Calculations on Sm2Ta2O7Cl2 [C2/m, monoclinic] with r²SCAN yield an energy of formation of -3.29 eV per atom.